1. Pb$_3$SiO$_8$ (#65): GGA-PBEsol G$_{Hill}$ 42.45 GPa, Hill-averaged Young's modulus 116.8 GPa, Poisson's ratio (Hill) 0.375, longitudinal wave velocity of the polycrystalline aggregate 4.944 km s⁻¹, transverse elastic wave velocity in the polycrystal 2.209 km s⁻¹, θ$_D$ from elastic constants 320.8 K
2. TiPdSi (#216): r²SCAN G$_{Hill}$ 63.47 GPa, Hill-averaged Young's modulus 167.9 GPa, c$_{11}$ 210.2 GPa, c$_{12}$ 132.2 GPa, c$_{44}$ 88.01 GPa
3. B4PAs2Sb (Pmm2): PET-OMat-S (machine-learned potential) G$_{Hill}$ 108.8 GPa, Hill-averaged Young's modulus 252.1 GPa, Poisson's ratio (Hill) 0.159, Vickers hardness (empirical model) 16.42 GPa, longitudinal wave velocity of the polycrystalline aggregate 7.338 km s⁻¹, transverse elastic wave velocity in the polycrystal 4.673 km s⁻¹
4. KInGe (#187): MACE-MPA-0 (machine-learned potential) G$_{Hill}$ 13.26 GPa, Hill-averaged Young's modulus 33.81 GPa, c$_{11}$ 66.25 GPa, c$_{12}$ 30.94 GPa, c$_{13}$ 9.27 GPa, c$_{33}$ 26.65 GPa
5. ordered Cd$_{0.25}$Hg$_{0.75}$SnSe (#156): MACE-MPA-0 (machine-learned potential) (remark: doubtful: it relaxed to a cell whose proportions differ from the given one's by over 8%) G$_{Hill}$ 5.48 GPa, Hill-averaged Young's modulus 14.66 GPa, c$_{11}$ 30.93 GPa, c$_{12}$ 11.89 GPa, c$_{13}$ 13.02 GPa, c$_{33}$ 13.24 GPa
6. La2PtNiB2N2 (P-4m2): SevenNet-0 (machine-learned potential) G$_{Hill}$ 42.93 GPa, Hill-averaged Young's modulus 118.5 GPa, c$_{11}$ 203.2 GPa, c$_{12}$ 141.3 GPa, c$_{13}$ 134.4 GPa, c$_{33}$ 257.6 GPa
7. CaF2-type cobalt disilicide: r²SCAN G$_{Hill}$ 86.41 GPa, Hill-averaged Young's modulus 226.6 GPa, c$_{11}$ 279.9 GPa, c$_{12}$ 160.5 GPa, c$_{44}$ 110.7 GPa, Poisson's ratio (Hill) 0.311; vs observed: Young's modulus 160 GPa, C11 225 GPa (single crystal, 298 K, ultrasonic), C12 138 GPa (single crystal, 298 K, ultrasonic), C44 84 GPa (single crystal, 298 K, ultrasonic)
8. BaPdInSi2 (I4mm): SevenNet-l3i5 (machine-learned potential) G$_{Hill}$ 20.75 GPa, Hill-averaged Young's modulus 55.95 GPa, c$_{11}$ 92.58 GPa, c$_{12}$ 41.38 GPa, c$_{13}$ 50.76 GPa, c$_{33}$ 81.30 GPa
9. ordered InP$_{0.8}$Sb$_{0.2}$ (#44): PET-OMAD-S (machine-learned potential) G$_{Hill}$ 26.65 GPa, Hill-averaged Young's modulus 69.40 GPa, Poisson's ratio (Hill) 0.302, Vickers hardness (empirical model) 4.023 GPa, longitudinal wave velocity of the polycrystalline aggregate 4.317 km s⁻¹, transverse elastic wave velocity in the polycrystal 2.298 km s⁻¹
10. Zn5Se2Te3 (R3m): Stillinger-Weber (force field) G$_{Hill}$ 28.04 GPa, Hill-averaged Young's modulus 74.17 GPa, c$_{11}$ 121.8 GPa, c$_{12}$ 57.32 GPa, c$_{13}$ 44.00 GPa, c$_{33}$ 99.34 GPa
11. CuPSe (Pmn21): MACE-MPA-0 (machine-learned potential) G$_{Hill}$ 21.73 GPa, Hill-averaged Young's modulus 57.80 GPa, Poisson's ratio (Hill) 0.330, longitudinal wave velocity of the polycrystalline aggregate 4.009 km s⁻¹, transverse elastic wave velocity in the polycrystal 2.021 km s⁻¹, θ$_D$ from elastic constants 257.2 K
12. RhCu2Al2 (P3m1): PET-MAD-S 1.6 (machine-learned potential) G$_{Hill}$ 52.40 GPa, Hill-averaged Young's modulus 139.0 GPa, c$_{11}$ 198.1 GPa, c$_{12}$ 113.7 GPa, c$_{13}$ 75.75 GPa, c$_{33}$ 274.1 GPa
13. TiVC (#166): SevenNet-0 (machine-learned potential) G$_{Hill}$ 59.65 GPa, Hill-averaged Young's modulus 158.6 GPa, c$_{11}$ 252.5 GPa, c$_{12}$ 105.3 GPa, c$_{13}$ 106.0 GPa, c$_{33}$ 256.8 GPa
14. InB$_3$Sb$_2$As$_2$ (#160): PET-OMAD-S (machine-learned potential) G$_{Hill}$ 46.64 GPa, Hill-averaged Young's modulus 118.8 GPa, c$_{11}$ 142.3 GPa, c$_{12}$ 50.63 GPa, c$_{13}$ 52.93 GPa, c$_{33}$ 196.7 GPa
15. TaTe$_2$H (#160): optB88-vdW G$_{Hill}$ 30.45 GPa, Hill-averaged Young's modulus 75.27 GPa, c$_{11}$ 134.6 GPa, c$_{12}$ 42.14 GPa, c$_{13}$ 16.51 GPa
16. KGaSi (#194): GGA-PBEsol G$_{Hill}$ 26.14 GPa, Hill-averaged Young's modulus 63.04 GPa, c$_{11}$ 118.7 GPa, c$_{12}$ 29.61 GPa, c$_{13}$ 5.30 GPa